Computed values

## BaNi2N2 (213) surface (I4/mcm, #140)
r2SCAN meta-GGA results
specific surface energy: 0.76 J/m2

## vanadium dioxide (I-4m2, #119)
constrained RPA (on r2SCAN's bands without spin) results
cRPA Hund's coupling J for the frontier d bands: 0.44 eV
ratio (cost of electron transfer between two ions)/(orbital broadening by hopping): 1.13
cRPA U/W ratio of the frontier d bands: 1.32
U_cRPA (frontier d bands): 3.8 eV

## Nb4Si (P4/nbm)
GGA-PBEsol results
formation energy from the elements: -0.33 eV/atom

## Lu2TiO5 (Pnma, #62)
r2SCAN+U results
formation energy from the elements: -3.73 eV/atom

## Cu3InAlBi3 (P-1, #2)
r2SCAN+rVV10 results
volume per atom: 22.7 A^3/atom

## NbGe5 (P-1, #2)
r2SCAN meta-GGA results
crystallographic density D_x: 6.46 g/cm^3
formation energy ΔE_cp relative to the most competing phases: 110 meV atom⁻¹
E_coh per atom: 4.36 eV/atom
density of states at the Fermi energy: 0.23 per eV per atom

## Au2Al3Si5 (P-3m1, #164)
r2SCAN meta-GGA results
calculated E_g: 0.00 eV

## Zn2Ga2Al2As4SeS (P3m1, #156)
HSE06 hybrid DFT results
calculated E_g: 1.96 eV

## Fe3Ir4Ga (P42/mmc, #131)
r2SCAN meta-GGA results
G: 90 GPa
Young's modulus E: 241 GPa

## Mn2F5 (P-1, #2)
r2SCAN+U results
G: 30 GPa
Young's modulus E: 78 GPa

## IrWO6 (R-3, #148)
r2SCAN+U, by a search for non-collinear orders results
M_tot (noncollinear): 0.00 μB per formula unit

## YSc4N5 (C2/m, #12)
r2SCAN meta-GGA results
calculated E_g: 0.38 eV